crystal & symmetry & case & method & result \\
\hline
ScInN2 & R-3m & - & r²SCAN & ΔH$_{f}$ -1.0 eV per atom \\
Al$_{3}$Ta$_{3}$N$_{8}$ & P$\bar{6}$, No. 174 & at 15 GPa & HSE06@PBE & computed energy gap 2.1 eV \\
NbReS$_{4}$ & P$\bar{6}$m2, No. 187 & - & LDA & DOS within ~0.2 eV of E$_{F}$ 0.692 states/eV per atom; max. atomic spin moment m$_{s}$ 0.000 Bohr magnetons \\
InGa3N2As2 & Pm & at 8 GPa & GGA-PBE & maximum distance from As to its first-shell neighbors 2.588 Å; volumetric change -7.761 % \\
HfTaNbC$_{3}$ & I4mm, No. 107 & - & GGA-PBEsol & c-axis resistivity scaling figure of merit (ρ$_{0λ}$) 8.589 10⁻¹⁶ Ω m² \\
Mg2ZnO3 & P-3m1 & +1% biaxial strain in the (11-20) plane & PBEsol+D3 & computed energy gap 2.9 eV \\
LiScTe$_{2}$ & R3m, No. 160 & - & GGA-PBEsol & hole effective mass (harmonic mean over directions) 1.076 m_e \\
CsSrBr$_{3}$ (cesium strontium bromide) & Cm, No. 8 & - & LDA & mean atomic volume 39 Å3/atom \\